Simulation summary

Crystal, Space group, System, Theory, Density of states within about 0.4 eV of the Fermi level [states/eV per atom]
C2GaMo2Ti, P63/mmc, "Li-on-Ga substitution (LiGa), 1 out of 8", r2SCAN+D3(BJ)-ATM, 0.388
Ge4Ni3PtSr2, P-4m2, "neutral interstitial Sr (Sr(i)), supercell size: 30 atoms", r2SCAN, 0.441
indium(I) selenide, P63/mmc, "Cd-on-In substitution (CdIn), 1 out of 16", r2SCAN, 0.207
AgCu2Ni3Sn2, Pm, -, PBEsol, 0.522